DFT results

ceria (cerium dioxide), (1 1 0) facet, 9.5 Å film / mTASK / EA 2.39 eV; vs measured: CeO2 (Fm-3m): electron affinity 4 eV (from conduction band minimum versus vacuum)
In3Ga3Se4Te2 (Cm), ultrathin sheet, 2 layers / HSE06@PBE (remark: doubtful) / EA 3.94 eV
LuYO4(0 1 0) surface (Cm), 7.3 Å film / r²SCAN+D3(BJ)-ATM / EA 1.24 eV
AgInTiS3, (010) film, about 8 Å thick (on the ordered crystal's own axes), with Li for the outermost In / DFT-HSE06 (remark: doubtful: this k-mesh is coarse for a metal) / EA 4.02 eV
CsAuTeSe2(0 0 1) surface (C2/c), 14.5 Å film / PBEsol+D3 / EA 3.27 eV
BaV2CoO8 (P-3), (10-10) surface, 13.4 Å film / DFT-HSE06 / EA 5.93 eV
SrCaSb(1 0 0) surface (I4/mmm), 4.8 Å film / DFT-HSE06 / EA 2.00 eV
BaPbCl4 (P4/mmm), (101) surface, 12.2 Å film / DFT-PBEsol / EA 3.74 eV
InAl3N2P2(11-20) surface (P3m1), 3.5 Å film / DFT-PBEsol / EA 3.82 eV
lead(IV) sulfide(0 0 1) surface (Pnnm), 10.9 Å film / HISS / EA 3.72 eV
monocalcium aluminate(0 1 0) surface (P21/m), 5.7 Å film / HSEsol / EA 1.20 eV
Si4C3Ge (Pmc21), (010) surface, 11.3 Å film / EV93 / EA 4.21 eV
SrTcO3(1 0 0) surface (C2/m), 6.1 Å film / DFT (LDA) / EA 2.54 eV
NaCdAs (F-43m), (110) surface, 4.6 Å film / r²SCAN+rVV10 / EA 2.66 eV
RbGeSbBr6(11-20) surface (P312), 10.8 Å film / sX-LDA / EA 4.27 eV
barium hexafluorotitanate, (11-20) thin film, about 7 Å thick / DFT-r2SCAN / EA 4.33 eV
CaMgF4, (001) thin film, about 8 Å thick (on the ordered crystal's own axes) / HSEsol / EA 1.05 eV
AgHgSI(0 1 0) surface (P212121), 7.6 Å film / HSEsol / EA 3.73 eV
InAlPSb(11-20) surface (R3m), 10.5 Å film / DFT-r2SCAN / EA 4.12 eV
BaSrCl4(11-20) surface (R-3m), 10.0 Å film / DFT-PBEsol / EA 1.44 eV
bismuth tantalate(0 1 0) surface (Cm), 5.9 Å film / WC / EA 2.42 eV
MoSi3C4(0 1 0) surface (Cm), 4.6 Å film / DFT-HSE06 (remark: doubtful) / EA 4.55 eV
YScInN3(1 0 0) surface (P4/nmm), 9.9 Å film / TASK / EA 2.14 eV
Bi2Si2O7(1 1 0) surface (C2/m), 11.1 Å film / SG4 / EA 3.22 eV
In2B2As3Sb(0 1 0) surface (Cm), 7.4 Å film / optB88-vdW / EA 4.35 eV
RbMoTeO6(11-20) surface (P312), 10.7 Å film / TM / EA 4.49 eV
AgHg2InS4(0 1 0) surface (Cm), 6.2 Å film / DFT (LDA) / EA 4.24 eV
Si2CSn(1 0 0) surface (Fmm2), 5.5 Å film / DFT (LDA) / EA 4.71 eV
NaAlPo2(1 0 1) surface (I4/mcm), 10.7 Å film / DFT-HSE06 / EA 3.40 eV
KBiTe2(11-20) surface (R-3m), 4.5 Å film / r²SCAN+D4 / EA 2.77 eV
BaTiO3 (C2/c), (110) surface, 15.1 Å film / DFT (LDA) / EA 1.82 eV; vs measured: BaTiO3 (P4mm): electron affinity 3.82 eV
CaF2-type uranium dinitride(1 1 1) surface, 12.1 Å film / DFT-HSE06 / EA 4.37 eV